{"formula": "V3SeCl7", "sg": "Cm", "xc": "r²SCAN+U+rVV10", "mh* (∥ c) [m_e]": 2.7, "b-axis hole effective mass [m_e]": 7.5}
{"formula": "Ta3Ti4Al3Ca10Si10O50", "sg": "P-1, triclinic", "xc": "r²SCAN", "mh* (8° from b) [m_e]": 3.1, "hole mass 13° off the bc-plane normal [m_e]": 15}
{"formula": "VCdBiO5", "sg": "Pna21, orthorhombic", "xc": "r²SCAN", "mh* (∥ c) [m_e]": 1.2, "b-axis hole effective mass [m_e]": 3.6, "hole effective mass along [100] [m_e]": 7.3}
{"formula": "PtLaRbO3", "sg": "C2/m, monoclinic", "xc": "r²SCAN", "b-axis hole effective mass [m_e]": 0.89, "mh* (∥ c) [m_e]": 24}
{"formula": "BiB3S6", "sg": "P1, triclinic", "xc": "r²SCAN", "hole eff. mass (24° from a) [m_e]": 0.92, "hole effective mass along a direction 14° from [10−1] [m_e]": 1.4, "mh* (11° from b*) [m_e]": 2.0}
{"formula": "C28H24O4S4", "sg": "P-1, triclinic", "xc": "r²SCAN+rVV10", "hole effective mass along a direction 8° from [101] [m_e]": 2.5, "hole effective mass along a direction 14° from [10−1] [m_e]": 4.9}
{"formula": "LiBiMnCl6", "sg": "P-31c", "xc": "r²SCAN+U+rVV10", "in-plane (ab) hole effective mass [m_e]": 8.5, "mh* (∥ c) [m_e]": 5.6}
{"formula": "SnRb2Si3O9", "sg": "P63/m, hexagonal", "xc": "r²SCAN", "in-plane (ab) hole effective mass [m_e]": 4.0, "mh* (∥ c) [m_e]": 2.3}
{"formula": "TiCs2OF4", "sg": "Cmcm, orthorhombic", "xc": "r²SCAN", "hole effective mass along [100] [m_e]": 1.7, "mh* (∥ c) [m_e]": 20}
{"formula": "Er6CoBr10", "sg": "P-1", "xc": "r²SCAN+rVV10", "mh* (∥ c) [m_e]": 0.59, "hole eff. mass (8° from a) [m_e]": 4.5, "effective mass of holes normal to the (010) plane [m_e]": 10}
{"formula": "CoLa2GeO6", "sg": "P21/c, monoclinic", "xc": "r²SCAN+U", "hole effective mass mh* at 11° from the (001) normal [m_e]": 2.4, "b-axis hole effective mass [m_e]": 3.7, "hole eff. mass (11° from a) [m_e]": 5.3}
{"formula": "NaCo2InF8", "sg": "Cmmm", "xc": "r²SCAN+U", "hole effective mass along [100] [m_e]": 20, "b-axis hole effective mass [m_e]": 47}
{"formula": "AgNa3F7", "sg": "Cm, monoclinic", "xc": "r²SCAN", "b-axis hole effective mass [m_e]": 37}
{"formula": "HgKF", "sg": "P4/nmm, tetragonal", "xc": "r²SCAN+rVV10", "in-plane (ab) hole effective mass [m_e]": 0.20}
{"formula": "Np2CrK2S6", "sg": "C2/m, monoclinic", "xc": "r²SCAN+rVV10", "hole effective mass along [100] [m_e]": 1.7, "b-axis hole effective mass [m_e]": 19}
{"formula": "C7H7NO2S", "sg": "P21/c", "xc": "r²SCAN+rVV10", "hole effective mass along a direction 5° from [101] [m_e]": 5.5, "hole effective mass along a direction 5° from [10−1] [m_e]": 32}
{"formula": "WDyO4Br", "sg": "P-1, triclinic", "xc": "r²SCAN", "hole effective mass along [100] [m_e]": 0.39}
{"formula": "NiSeO2", "sg": "P1, triclinic", "xc": "r²SCAN+U", "hole effective mass along a direction 16° from [01−1] [m_e]": 3.2, "hole mass 10° off the bc-plane normal [m_e]": 6.5, "hole effective mass along a direction 17° from [011] [m_e]": 16}
{"formula": "TaBrCl4", "sg": "P-1, triclinic", "xc": "r²SCAN+rVV10", "b-axis hole effective mass [m_e]": 4.7, "hole mass 19° off the bc-plane normal [m_e]": 18}
{"formula": "CaMg6ZnO8", "sg": "P4/mmm", "xc": "r²SCAN", "in-plane (ab) hole effective mass [m_e]": 0.62}
{"formula": "PmK3Sb2Te6", "sg": "C2/m, monoclinic", "xc": "r²SCAN+rVV10", "hole effective mass along [100] [m_e]": 0.45, "b-axis hole effective mass [m_e]": 0.48, "effective mass of holes along c* [m_e]": 22}
{"formula": "Ac2O4", "sg": "C2/m, monoclinic", "xc": "r²SCAN", "b-axis hole effective mass [m_e]": 2.2, "hole effective mass along a direction 2° from [10−1] [m_e]": 2.2, "hole effective mass along a direction 3° from [101] [m_e]": 10}
{"formula": "Au2PtF6", "sg": "P21/c, monoclinic", "xc": "r²SCAN+rVV10", "b-axis hole effective mass [m_e]": 0.82, "hole effective mass along a direction 23° from [101] [m_e]": 8.2, "hole effective mass along a direction 3° from [10−1] [m_e]": 30}
{"formula": "La3Ge6N11", "sg": "P4bm, tetragonal", "xc": "r²SCAN", "in-plane (ab) hole effective mass [m_e]": 3.2, "mh* (∥ c) [m_e]": 1.7}